Computed values

Calculations on Ca₂ZrTiGe₂O₁₀ (space group P1̄, triclinic) with HSE06 hybrid DFT yield a calculated E_g^dir of 5.10 eV.
With r2SCAN meta-GGA, we obtain for the scandium indium sulfide Sc₃InS₆ (space group R3, rhombohedral) a calculated E_g^dir of 2.18 eV.